crystal, case, functional, "shortest Sc-O distance, centre to ligand [Å]", max. Sc-O bond length (central atom to ligand) [Å], "shortest Sc-N distance, centre to ligand [Å]", max. Sc-N bond length (central atom to ligand) [Å], IAO atomic charge at the Sc center [e], QTAIM charge on the central Sc [e]
gaseous Sc(dmamp)3, dmamp: 1-dimethylamino-2-methyl-2-propoxo, PBE0-D3(BJ), 1.961, 1.985, 2.383, 2.625, 1.35, 2.09